When the etch step Br2(g) → Br (on a further Ge and a further Ge) + Br (on a further H), with the surface's Ge-Ge and Ge-H parted, which frees HBr (the first reaction of Br2 near the Ge-Ge back bond of (*Ge)(*GeH)2GeH) on H/Ge(110) at a coverage of one H on every top-layer Ge atom (1.36 nm² surface cell) is calculated with rev-vdW-DF2//r2SCAN+rVV10 (remark: r2SCAN+rVV10 missed its lab check on barriers; another bond may react more easily), the activation barrier (from the adsorbed state) is 0.54 eV, the transition-state energy (relative to the separated reactants) is 0.11 eV and the reverse barrier is 0.70 eV.

When the reaction Al(N(CH3)2)3* + ZrCpCl3* → Al(N(CH3)2)3Cl* + ZrCpCl2* on Al-terminated D023-ZrAl3(110) is calculated with rev-vdW-DF2 (remark: this method missed its lab check), the activation barrier from the separately adsorbed reactants is 1.15 eV.

We ran PBEsol on the band of the Si-H stretch of SiH bonded to two Ge and Si (one mode per cell) at the reacting site after the step SiH3CH3(g) → SiH2CH3* + H* (at the two atoms of one dimer (bare Si and bare Si)) on clean Si0.5Ge0.5(001)-2×1 (2.5 nm² cell) (remark: the product may have lower forms) and found that its mean length of the stretching bonds is 1.509 Å.

When a Si atom (bonded to 3 O at 1.63 to 1.65 Å and 1 Si at 2.43 Å; 1.4 Å from the defect's centre; 7.1 Å into the amorphous SiO2 from the interface) at an O vacancy (charge 0; 7.6 Å into the amorphous SiO2 from the interface) in a stack of amorphous SiO2 on monolayer MoS2 is calculated with PBEsol ΔSCF on HSE06+D3(BJ) geometries (remark: atoms' shifts narrowly missed their lab check; one small model of the interface; the frozen core made Si's shifts 12% too large in test molecules), the core-level Si 2p binding-energy shift (relative to the same atom without the defect) is -0.60 eV, the initial-state part of the Si 2p shift (relative to the same atom without the defect) is -0.15 eV and the final-state (screening) part of the Si 2p shift (relative to the same atom without the defect) is -0.45 eV.

When o-Hf0.5Zr0.5O2 (Pca2_1) anion-doped with Se on 1.56% of the anion sublattice (stress-free, single Hf16Zr16O63Se special quasirandom structure, collective polarization reversal through the nonpolar tetragonal intermediate) is calculated with HSE06 on r2SCAN+rVV10 geometries (remark: not checked against measurements; the tetragonal structure is distorted), the switching barrier is 65.9 meV per formula unit.

When N on the B site (N_B) in cubic boron nitride (BN) in F-43m, cubic (charge +1, spin 1/2, about C3v symmetry, nucleus: N with 3 B at 1.51 Å, with the most spin) is calculated with HSE06, the principal ¹⁴N hyperfine value (smallest in size) is 42.1 MHz, the principal ¹⁴N hyperfine value (middle in size) is 42.1 MHz, the principal ¹⁴N hyperfine value (largest in size) is 139 MHz and the core-polarization part of the isotropic ¹⁴N hyperfine coupling is -31.8 MHz.

We ran DD-PBE0 on r2SCAN geometries on an additional iridium atom in the amorphous GeSe matrix (charge state +1, E_F at midgap, averaged over the lowest-energy site of each cell) (remark: not checked against measurements; a learned potential made the glass) and found that its solution energy (against a free Ir atom) is -7.63 eV.

When the second intermediate in the aqueous cleavage of the Si-O bond of Si(OH)3-OSi(CH3)3 (a cluster model of a silylated oxide or low-k film) by water (3 further explicit waters, in pure water, associative path; at this point: adduct) is calculated with B3LYP-D4/C-PCM, the Si-O distance (bond to the leaving group) is 1.977 Å.

When one impact of a neutral 35 eV Ar atom on adsorbate-free TiN(100) (normal incidence, aimed 0.1 Å from the highest atom (N), path passing 0.10 Å from N at the top and 0.10 Å from Ti 2.2 Å below the top, slab at 0 K, at peak force on the projectile) is calculated with PBEsol on r2SCAN geometries (remark: not checked against measurements; one trajectory, not a mean), the potential energy (relative to the slab at rest and the projectile far away) is 16.72 eV.

When one impact of a neutral 15 eV He atom on bare W(100) surface (normal incidence, impact line 1.86 Å from one top W atom and 1.91 Å from another top W atom, slab at 0 K) is calculated with r2SCAN (remark: not checked against measurements; a longer run might end differently; one trajectory, not a mean; too near zero to tell its sign), the lasting energy change (of the relaxed slab holding the He and whatever left it, at rest, over the untouched slab and the free projectile) is -0.01 eV.

When the recoil ejection of OH from the surface of rearranged form of amorphous InGaZnO4 with OH (kick along the outward normal to the group OH as a whole, which has 2 O-Zn bonds to the surface and whose O lies 0.61 Å below the highest atom, 1.16 nm² cell at 0 K, one trajectory after a recoil of 5.342 eV) is calculated with r2SCAN molecular dynamics (remark: a learned potential made the glass), the gain in potential energy (at 7.12 fs) is 0.96 eV, the gain in potential energy (at 15.27 fs) is 2.35 eV, the gain in potential energy (at 24.27 fs) is 3.37 eV, the gain in potential energy (at 37.77 fs) is 4.24 eV, the gain in potential energy (at 52.77 fs) is 4.51 eV and the gain in potential energy (at 72.27 fs) is 4.72 eV.

When the bond-breaking step HCOOH* → COOH* + hydrogen adatom on iridium (111) with a preadsorbed CO density of 3.9 nm⁻² (surface cell area 1.03 nm²) is calculated with rev-vdW-DF2 (remark: this method missed its lab check on clean surfaces' barriers), the activation barrier from the adsorbed reactant is 0.77 eV, the reverse activation barrier from the separately adsorbed products is 1.24 eV and the energy of the transition state less that on the clean surface, both relative to the gas is 0.19 eV.